PBEsol on HSE06 geometries predicts that a tantalum dopant on an aluminum site in alpha-Al$_{2}$O$_{3}$ (charge -1, spin 3/2, about C3 symmetry, nucleus: Al with 6 O at 1.81 to 1.98 Å, 3.55 Å from the atom with the most spin, mean of 3 alike) has a ²⁷Al C$_{Q}$ of -4.20 MHz and an integrated spin magnetization in the atom's Voronoi volume of 0.006 electrons.
r2SCAN on HSE06 geometries predicts that Hf on Al's site next to a vacancy of N in wurtzite AlN [P63mc] (charge 0, spin 1, about Cs symmetry, nucleus: Al with 3 N at 1.90 to 1.92 Å, 2.92 Å from the atom with the most spin, mean of 2 alike) has a ²⁷Al C$_{Q}$ of 3.80 MHz and an integrated spin magnetization in the atom's Voronoi volume of 0.222 electrons.
DD-PBE0 on HSE06 geometries predicts that a tantalum dopant on a hafnium site next to an aluminum dopant on a hafnium site in o-HfO$_{2}$ [Pca2$_{1}$] (charge -1, spin 1/2, about C1 symmetry, nucleus: Al with 6 O at 1.89 to 2.10 Å, part of the defect, 3.73 Å from the atom with the most spin) (remark: the electron may be partly the host's own; the sign means little, as η is near 1) has a ²⁷Al C$_{Q}$ of 2.24 MHz.